Calculated properties

iridium monoboride (IrB) (space group Cmcm) was studied in r2SCAN meta-GGA, where its density of states within about 0.2 eV of the Fermi energy equals 0.179 states/eV per atom, its mean Fermi velocity ⟨vF⟩ equals 6.238 10⁵ m/s, its free-carrier plasma energy averaged over all directions equals 4.381 eV and its ⟨ρλ⟩ (orientational average) equals 17.36 10⁻¹⁶ Ω m².